Simulation summary

r²SCAN gives an In atom (bonded to 4 O; to 5 O without the defect; 2.97 Å from the defect) at interstitial H (charge +1; as a hydroxyl; nearest metals Zn at 2.2 Å, Zn at 2.4 Å, Zn at 2.7 Å, In at 2.7 Å and In at 2.9 Å) in amorphous InGaZnO4 (remark: such values missed their lab check, which had only other elements; a learned potential made the glass; the sign means little, as η is near 1) an indium-115 quadrupolar coupling C_Q of 50 MHz and a quadrupolar asymmetry parameter η_Q of 0.93.